DFT results

We ran HSE06 on the Sc$_{4}$AlInN$_{6}$(010) surface (space group Cmmm) (slab thickness = 20.2 Å) and found that its theoretical minimum direct band gap is 1.507 eV.

When the (11-20) surface of Co2Al (space group P-3m1) (7.9 Å film) is calculated with PBEsol, the surface energy is 2.39 J m⁻².

When the (100) surface of Pb2SnSe3 (space group Immm) (8.5 Å film) is calculated with PBE, the ionization potential is 4.47 eV.

We ran HSE06 on a V$_{Te}^{0}$ center (site 7 of 7) in ScGeBi$_{3}$Te$_{7}$ (space group P3m1) (36-atom supercell) (remark: doubtful: a missing or small moment may come from starting with too little spin, or none) and found that its theoretical width of the largest electronic gap close to E$_{F}$ is 0.980 eV, its total magnetic moment per cell is 0.000 μ_B and its largest atomic spin magnetic moment is 0.001 μ_B.